formula, method, remark, pressure [GPa]
amorphous H35Si30N25O10 (2.206 g/cm3), r²SCAN+rVV10, a learned potential made the glass, 2.5
amorphous C43Si36H21 at 2.476 g/cm³, r²SCAN+rVV10, a learned potential made the glass, -3.7
amorphous C0.51H0.49 (1.513 g/cm3), r²SCAN+rVV10, a learned potential made the glass, 4.0
amorphous C57N19Si16B8 at 2.788 g/cm³, r²SCAN+rVV10, a learned potential made the glass; the alloy has partly unmixed, 3.1
amorphous Si0.22C0.46H0.32 (2.333 g/cm3), r²SCAN+rVV10, a learned potential made the glass, 2.8
amorphous Si0.25C0.52H0.23 (2.574 g/cm3), r²SCAN+rVV10, a learned potential made the glass, 6.8
amorphous C15Si85 (2.364 g/cm3), r²SCAN+rVV10, a learned potential made the glass, -2.8
amorphous Si0.43C0.36H0.21 (2.448 g/cm3), r²SCAN+rVV10, a learned potential made the glass, -3.5
amorphous B16C69Si15 (2.917 g/cm3), r²SCAN+rVV10, a learned potential made the glass, 5.9
amorphous C79H21 at 2.713 g/cm³, r²SCAN+rVV10, a learned potential made the glass; the glass is under strong stress, 19.4
amorphous C53H19Si19O9 (2.348 g/cm3), r²SCAN+rVV10, a learned potential made the glass, 2.5
amorphous B0.68N0.05H0.27 (1.439 g/cm3), r²SCAN+rVV10, a learned potential made the glass, -1.3
amorphous H46Si30N14O10 (1.978 g/cm3), r²SCAN+rVV10, a learned potential made the glass, 3.6
amorphous C51H20Si16N13 at 2.572 g/cm³, r²SCAN+rVV10, a learned potential made the glass; the alloy has partly unmixed, 7.5
amorphous C35N36Si29 (2.783 g/cm3), r²SCAN+rVV10, a learned potential made the glass, -3.1
amorphous B0.2C0.12N0.18H0.5 (1.810 g/cm3), r²SCAN+rVV10, a learned potential made the glass; the glass is under strong stress, 10.6
amorphous N34Si66 (3.3 g/cm3), r²SCAN+rVV10, a learned potential made the glass; the glass is under strong stress, 15.2
amorphous Si0.19C0.7H0.11 (2.460 g/cm3), r²SCAN+rVV10, a learned potential made the glass, 3.0
amorphous Si58C19H16O7 (2.292 g/cm3), r²SCAN+rVV10, a learned potential made the glass, -2.0
amorphous B43N29C28 at 3.231 g/cm³, r²SCAN+rVV10, a learned potential made the glass; the glass is under strong stress, 20.3
amorphous Si67H20C13 at 2.402 g/cm³, r²SCAN+rVV10, a learned potential made the glass; the alloy has partly unmixed, 3.9
amorphous B47N29Si24 (2.443 g/cm3), r²SCAN+rVV10, a learned potential made the glass, 0.4
amorphous Si0.68N0.12H0.2 (2.341 g/cm3), r²SCAN+rVV10, a learned potential made the glass, 3.1
amorphous Si0.21C0.72H0.07 (1.979 g/cm3), r²SCAN+rVV10, a learned potential made the glass, -1.9